Simulation summary

Q: What does DFT-PBEsol give for the neutral O interstitial in rock-salt HfN (32-atom supercell)?
A: The D(E) averaged from about 0.4 eV below to about 0.4 eV above E_F is 0.301 states/eV per atom.

Q: What does r2SCAN+SOC give for LiRh2Si2 (P4/mbm, #127)?
A: The D(E) averaged from about 0.4 eV below to about 0.4 eV above E_F is 0.235 states/eV per atom.

Q: What does PW91 give for a substitutional Nb impurity at the Sn site in SnSiGe2 (P6_3mc, #186) (ε_biaxial = +0.8%, strain plane (0001) in the ordered-cell basis, Nb doping level 12.5%)?
A: The D(E) averaged from about 0.4 eV below to about 0.4 eV above E_F is 0.180 states/eV per atom.

Task: estimate the DFT-PBEsol result for Ca4Si6BC (R3, #146).
Answer: D(E) averaged from about 0.4 eV below to about 0.4 eV above E_F 0.253 states/eV per atom

Task: estimate the DFT-r2SCAN result for Au (Fm-3m).
Answer: D(E) averaged from about 0.4 eV below to about 0.4 eV above E_F 0.304 states/eV per atom, Hill-averaged shear modulus G_H 18.23 GPa, Young's modulus (Voigt–Reuss–Hill average) 52.61 GPa, elastic constant C11 168.0 GPa, elastic constant C12 146.4 GPa and elastic constant C44 25.93 GPa
In experiments on it, the shear modulus is 28.5 GPa (fcc), the Young's modulus is 79 GPa (fcc), the C11 is 192.44 GPa (single crystal, 296.5 K), the C12 is 163.8 GPa (fcc, single crystal, 298 K, adiabatic) and the C44 is 41.95 GPa (single crystal, 293 K, adiabatic).

Q: What does revPBE give for MoN (P63/mmc)?
A: The D(E) averaged from about 0.4 eV below to about 0.4 eV above E_F is 0.429 states/eV per atom.

Task: estimate the DFT (LDA) result for Fe2CoNiB2 (Cm, #8).
Answer: D(E) averaged from about 0.4 eV below to about 0.4 eV above E_F 0.781 states/eV per atom, spin polarization near the Fermi level -43.16 % and largest atomic spin magnetic moment 2.167 μB

Q: What does DFT-PBE give for a substitutional Cu impurity at the Ir site in LaIr2 (Fd-3m, #227) (Cu doping level: 25%)?
A: The D(E) averaged from about 0.4 eV below to about 0.4 eV above E_F is 0.732 states/eV per atom.